Simulation summary

With ωB97M-V//ωB97X-D3(BJ), we obtain for the gas-phase ion-pair formation e⁻ + Hf(GeH3)(NMe2)3 → Hf(NMe2)3⁺ + GeH3⁻ + e⁻ (remark: not checked against measurements) a thermochemical reaction threshold ΔE(0 K) of 6.79 eV.
With ωB97M-V//ωB97X-D3(BJ), we obtain for the gas-phase channel e⁻ + WOCl4·C5H5N → WOCl4⁺ + C5H5N + 2 e⁻ (py: pyridine) (remark: not checked against measurements) a thermochemical reaction threshold ΔE(0 K) of 11.44 eV.
Calculations on the complex formed by a W monovacancy and an interstitial H atom in 2H-tungsten(IV) selenide (2H polytype, at the measured lattice, charge -2, Cs but nearly C2v symmetry, local vibrational mode: the highest of 3) with DFT-r2SCAN yield a vibrational frequency in the harmonic approximation of 1239 cm⁻¹ and an ω_harm (defect H → D) of 878 cm⁻¹.
With RPBE//r2SCAN+rVV10, we obtain for the reaction O-Zr(NEt2)3* + H2O → O-Zr(NEt2)2(OH)* + HNEt2 (co-reactant's ligand exchange; following O-H* + Zr(NEt2)4 → O-Zr(NEt2)3* + HNEt2; the grafted Zr is bonded to two O of the surface) on hydroxylated monoclinic-phase ZrO2(-111) at 4.5 bridging OH per nm² (in-plane supercell area of 1.33 nm²) (remark: r2SCAN+rVV10 missed its lab check on barriers; other bonds change too; the barrier may be largely the molecule's release from another site) an E(TS) − E(adsorbed products) of 0.87 eV.
With r2SCAN+rVV10, we obtain for the reaction Ga-O + HF → Ga-F + H-O of one molecule with one Ga-O bond in non-crystalline Ga2O3 (one bond selected for low ETS, r = 1.84 Å, CN(attacked Ga) = 4 O, CN(leaving O) = 3 Ga, θ(Ga–O–Ga) = 94° and 118° relative to the bond) (remark: this method missed its lab check on reaction energies; a learned potential made the glass; other bonds change too; the search is unsure in glasses with a metal; the attacked bond doesn't fully break) an energy of the product minus that of the free molecule plus the empty glass of -1.00 eV.
With r2SCAN on HSE06 geometries, we obtain for B on C's site next to interstitial H in 3C-SiC [F-43m] (3C polytype, charge +1, spin 1/2, about C2v symmetry, nucleus: Si with 4 C at 1.88 to 1.90 Å, 4.78 Å from the atom with the most spin, mean of 2 alike) (remark: probably depends on the cell's size) a spin-up minus spin-down electron count in the atom's Voronoi cell of 0.007 electrons.
With DFT-r2SCAN, we obtain for Ta-site La in amorphous Cu50Ta50 (sample mean, one value per site) (remark: a learned potential made the glass) a Bader effective charge of La, positive for electron loss of 0.81 e, an atomic volume of La from Bader analysis of 19.5 Å³, a magnetic moment on La of 0 Bohr magnetons and a minimum interatomic distance to La of 2.67 Å.
With DFT-PBEsol, we obtain for the band of the bend of SiH bonded to Ge and two Si (2 modes per cell) at the reacting site after the step SiHCl3(g) → SiCl3* + H* (at the two atoms of one dimer (bare Si and bare Ge)) on clean Si(001)-2×1 (2.4 nm² cell) (remark: the product may have lower forms) an intensity-weighted mean harmonic frequency of 580 cm⁻¹.
Calculations on an O atom (in C2H3O2; bonded to C, and to Sn of the surface; one of 2 alike) of reacted acetic acid (split into C2H3O2 (on Sn) and H (on O)) on clean rutile SnO2(110) (coverage = 0.78/nm2) with HSE06 ΔSCF on r2SCAN+rVV10 geometries (remark: its lab check passed, but had no case like this; other products may be lower) yield an O 1s binding energy (referenced to the vacuum level of the adsorbate-free surface, calibrated to one measured line) of 538.63 eV and an O 1s binding energy shift relative to the substrate peak of 1.63 eV.
With DFT-r2SCAN, we obtain for Fe solute in zirconium(III) nitride (ZrN) [Fm-3m] (Δμi ≤ 0 and vacancy E_f ≥ 0 as the only bounds on the rich limits, no limits from other compounds) (remark: not checked against measurements) a Zr-rich equilibrium activation enthalpy of interstitial diffusion, with its most stable site as the zero of energy of 4.01 eV and a N-rich equilibrium activation enthalpy of interstitial diffusion, with its most stable site as the zero of energy of 6.10 eV.
Calculations on the bimolecular gas-phase insertion step GeH2 + In(CH3)3 → In(GeH2CH3)(CH3)2 with collision theory for hard spheres 5 Å across (remark: not checked against measurements; no saddle was found, and the real rate may be far lower; may be far slower at low pressure) yield a common logarithm of an upper bound on the second-order rate coefficient in cm³ molecule⁻¹ s⁻¹ at 100 °C in the infinite-pressure limit of -9.5, a common logarithm of an upper bound on the second-order rate coefficient in cm³ molecule⁻¹ s⁻¹ at 200 °C in the infinite-pressure limit of -9.5, a common logarithm of an upper bound on the second-order rate coefficient in cm³ molecule⁻¹ s⁻¹ at 300 °C in the infinite-pressure limit of -9.4 and a common logarithm of an upper bound on the second-order rate coefficient in cm³ molecule⁻¹ s⁻¹ at 400 °C in the infinite-pressure limit of -9.4.
Calculations on Al on Si's site next to Al on Si's site in HfSiO4 [I41/amd] (charge -1, spin 1/2, about Cs symmetry, nucleus: Al with 4 O at 1.70 to 1.81 Å, part of the defect, 1.81 Å from the atom with the most spin) with DFT-HSE06 (remark: this charge is never the stable one) yield a spin-up minus spin-down electron count in the atom's Voronoi cell of -0.005 electrons, a Ns↑ − Ns↓ in the atom's PAW sphere of -0.003 electrons and a PAW-sphere p spin population of the atom of -0.006 electrons.